{"compound": "Ta3Ti3C4", "space_group": "P3m1, #156", "method": "MACE-MPA-0 (machine-learned potential)", "remark": "without LO-TO splitting", "highest Γ-point phonon frequency [cm-1]": 636}
{"compound": "W2MoSe9", "space_group": "Cmmm, #65", "method": "PET-OMAD-S (machine-learned potential)", "remark": "without LO-TO splitting", "highest Γ-point phonon frequency [cm-1]": 263}
{"compound": "ordered Ba0.5Sr0.5ZrO3", "space_group": "P4/mmm, #123", "method": "DFT (PBEsol)", "remark": "doubtful", "orientationally averaged effective hole mass (harmonic average) [m_0]": 1.235}
{"compound": "MgPbO2", "space_group": "Amm2, #38", "method": "PBE+D3(BJ)", "computed bandgap energy [eV]": 0.71}
{"compound": "Sn5O6", "space_group": "P2_1/c, #14", "system": "-2% axial strain in the [001] direction", "method": "MACE-MPA-0+D3(BJ) (machine-learned potential)", "mean atomic volume [Å³ per atom]": 17.6}
{"compound": "Sc5AlN6", "space_group": "P2/m, #10", "method": "DFT (PBEsol)", "E_f [eV per atom]": -1.93}
{"compound": "HfSnS2Se2", "space_group": "Pm, #6", "system": "ε_biax = +2.4% in the (100) plane", "method": "PBE+D3(BJ)", "longest S–X distance (X = first-shell neighbor) [Å]": 2.794, "out-of-plane strain normal to (100) [%]": -3.195}
{"compound": "CdHgSe2", "space_group": "Pmn21", "method": "Stillinger-Weber (force field)", "GH [GPa]": 24.45, "Young's modulus E in the Hill approximation [GPa]": 63.51, "Poisson's ratio (Voigt–Reuss–Hill average)": 0.299, "polycrystalline longitudinal elastic wave velocity vl [km/s]": 3.487, "transverse wave speed cT in a polycrystalline solid [km/s]": 1.869, "θD^el [K]": 204.8}